At the GGA-PBE level, Bi2OSe2(1 0 0) (P4/nmm) (4.0 Å slab) (remark: doubtful: it includes the strain energy of another functional's geometry) shows a surface formation energy of 0.21 J m-2.
At the GGA-PBE level, the (110) surface of Fe2CoNiB2 (Fmm2) (7.2 Å film) shows a surface formation energy of 2.36 J m-2.
At the r²SCAN level, beta-GaN(1 1 0) (9.5 Å slab) shows a surface formation energy of 2.02 J m-2.
At the PET-OMat-S (machine-learned potential) level, TaWMoP3(11-20) (P3m1) (8.1 Å slab) shows a surface formation energy of 2.28 J m-2.
According to DFT-LDA, the (0001) surface of Ru3Ga (P63/mmc) (8.7 Å film) (remark: doubtful: it includes the strain energy of another functional's geometry) has a surface formation energy of 2.17 J m-2.
At the SevenNet-l3i5 (machine-learned potential) level, La2Cu2Cd(1 0 0) (Cmmm) (6.5 Å slab) shows a surface formation energy of 0.63 J m-2.
At the DFT-LDA level, the (100) surface of FeCoNi (C2/m) (5.9 Å film) shows a surface formation energy of 2.50 J m-2.
According to GGA-PBEsol, YNi2Si2(1 0 0) (I4/mmm) (5.9 Å slab) has a surface formation energy of 2.02 J m-2.
At the GGA-PBEsol level, GeSiC(11-20) (P3m1) (10.0 Å slab) (remark: doubtful: it includes the strain energy of another functional's geometry) shows a surface formation energy of 0.85 J m-2.
At the PBE+D3 level, Al4BiAs2Sb(11-20) (R3m) (4.3 Å slab) (remark: doubtful: it includes the strain energy of another functional's geometry) shows a surface formation energy of 0.59 J m-2.
At the PET-OMAD-S (machine-learned potential) level, A-type Lu2O3(0001) (P-3m1) (17.2 Å slab) shows a surface formation energy of 0.35 J m-2.
At the DFT-LDA level, In3Ga2P4As(11-20) (R3m) (8.2 Å slab) (remark: doubtful: it includes the strain energy of another functional's geometry) shows a surface formation energy of 0.78 J m-2.